Computed values

TlSbP2S6 (space group P2_1) by DFT-r2SCAN → bulk modulus 16 GPa
LaCa2Na4N2 (space group P-3m1), spin-orbit: if heavy by DFT-r2SCAN → resistivity at 300 K of a square wire 8 nm wide in r2SCAN, with any correction for spin-orbit coupling 16.3 μΩ cm
KBiTeSe (space group R3m), temperature: 300 by Boltzmann equation in PET-MAD, on a structure that the potential relaxed and DFT didn't → share of the lattice thermal conductivity that is tunnelling between modes at 300 K by the Boltzmann equation in a learned potential 16.99 %, share of the heat-carrying phonons' scattering that is by four-phonon collisions at 300 K by the Boltzmann equation in a learned potential 10.5 %, free path beyond which half of the heat is carried at 300 K by the Boltzmann equation in a learned potential 6.5 nm, lattice thermal conductivity along a at 300 K by the Boltzmann equation in a learned potential 1.30 W/(m K), lattice thermal conductivity along b at 300 K by the Boltzmann equation in a learned potential 1.30 W/(m K), lattice thermal conductivity along c at 300 K by the Boltzmann equation in a learned potential 0.78 W/(m K)
NbTiS4 (space group P2/m) by r2SCAN+rVV10 → bulk modulus 46 GPa
Ho2CsTe3 (space group P-6m2) by DFT-r2SCAN → volume 36 Å³/atom
ZnSnTcN3 (space group C222) by DFT-HSE06 → calculated band gap 0.0 eV
InZn2PS2 (space group Imm2) by r2SCAN+rVV10 → density 4.40 g/cm³, energy above competing phases 52 meV/atom, cohesive energy 3.33 eV/atom
SiTe2O8 (space group C2) by DFT-HSE06 → net magnetic moment 0.0 μB/atom
chalcopyrite InCuSe2 by DFT-r2SCAN → density 5.68 g/cm³, energy above competing phases -35 meV/atom, cohesive energy 3.40 eV/atom; vs expt.: density 5.77 g/cm³ (chalcopyrite), cohesive energy 3.239 eV per atom (mass spectrometry)
TlSrSb3Si2O13 (space group P-31m) by rev-vdW-DF2 → calculated band gap 2.6 eV
SnGeS2 (space group Pmn21) by DD-RSH-CAM with spin-orbit coupling → calculated excess of the least direct gap over the band gap by DD-RSH-CAM 0.49 eV
Sc8Sb7Te (space group Fm-3m), spin-orbit: if heavy by the Boltzmann equation for a metal (r2SCAN, scaled by Ziman's formula, with PBEsol's spin-orbit correction) → phonon-limited resistivity at 77 K by Ziman's formula in r2SCAN, with any correction for spin-orbit coupling 2.63 μΩ cm
GdB3O6 (space group Cc) by r2SCAN, with HSE06's ε∞ → highest vibration at Γ, with the longitudinal shift 1527 cm⁻¹
TiZr3Pb4O12 (space group Cm) by HSE06, of the electrons alone, at long wavelengths → birefringence 0.083, refractive index 2.280
SnGe7B24 (space group Cm) by DFT-HSE06 → calculated band gap 2.1 eV
RhCrF6 (space group P312), temperature: 300 by Boltzmann equation in the hybrid HSE06 → mean width of the phonons, as a share of their frequency, at 300 K by the Boltzmann equation in HSE06 1.07 %, share of the lattice thermal conductivity that is tunnelling between modes at 300 K by the Boltzmann equation in HSE06 1.01 %